inverse perovskite Sr3SbN / r²SCAN+rVV10 / electron DOS mass: 0.50 m_0 / smallest principal value of the conduction-band effective mass tensor: 0.29 m_0 / maximum directional electron effective mass: 0.29 m_0 / interband spacing to the next-higher band at the electron band edge: 0.00 eV / DOS effective mass md* for holes: 0.83 m_0 / effective hole mass mh* along the direction of smallest mass: 0.45 m_0